Calculated properties

pristine W(110), surface W atom (bonded to 10 W, and to N of the adsorbate; 0.1 Å above the adsorbate-free surface's top heavy atom) beside intact adsorbed pyridine, coverage = 0.88/nm2; PBEsol ΔSCF on r2SCAN+rVV10 geometries (remark: its lab check passed, but had no case like this); W 4f7/2 core-level binding energy relative to E_F (calibrated against one experimental peak) 31.45 eV; W 4f7/2 relative binding energy (substrate line set to zero) 0.06 eV
pristine Rh(111), W atom (in C4O4W; bonded to 4 C, and to 3 Rh of the surface) of reacted W(CO)6 (split into C4O4W (on Rh) and 2 × CO (on Rh)), coverage = 1.01/nm2; PBEsol ΔSCF on r2SCAN+rVV10 geometries (remark: its lab check passed, but had no case like this; its calibration, in a metal, may not carry over; other products may be lower; less sure for a transition metal in a compound); W 4f7/2 core-level binding energy relative to E_F (calibrated against one experimental peak) 30.93 eV
metal-insulator-metal structure with W(110) electrodes and an amorphous HfO2 dielectric, W atom (bonded to 1 O at 2.29 Å, 10 W at 2.60 to 3.35 Å and 1 Hf at 2.73 Å; in the electrode's outer plane) in a stack; PBEsol ΔSCF on r2SCAN geometries (remark: atoms' shifts narrowly missed their lab check; one small model of the interface; the stack has a lower, rebuilt form); W 4f7/2 core-level binding energy referenced to E_F and calibrated against one experimental peak 30.88 eV; W 4f binding energy shift relative to the average peak position in the electrode interior -0.25 eV; initial-state W 4f binding-energy shift with respect to the average line position in the electrode interior -0.20 eV; core-hole screening contribution to the W 4f binding energy shift from the average line position inside the electrode -0.05 eV
pristine Mo(110), W atom (in Cl4W; bonded to 4 Cl, and to 3 Mo of the surface) of the adsorbed product of the step WCl5 → WCl4* + Cl*, coverage = 0.89/nm2; PBEsol ΔSCF on r2SCAN+rVV10 geometries (remark: its lab check passed, but had no case like this; its calibration, in a metal, may not carry over; the product may have lower forms; less sure for a transition metal in a compound); W 4f7/2 core-level binding energy relative to E_F (calibrated against one experimental peak) 31.58 eV